{"formula": "lanthanum plutonium iridium oxide (La12PuIr5O36)", "sg": "P-1, no. 2", "xc": "HSE", "calculated band gap [eV]": 1.17}